r2SCAN+rVV10//rev-vdW-DF2 run on HCHO on Ru(0001) with preadsorbed ethylbenzene (1.3 molecules/nm²), 1.59 nm² cell, PhEt: ethylbenzene (remark: the same calculation in rev-vdW-DF2 missed its lab check on clean surfaces; the clean surface's cell may differ in width) finished: shift in adsorption energy vs. the clean surface (positive if weaker) = -0.17 eV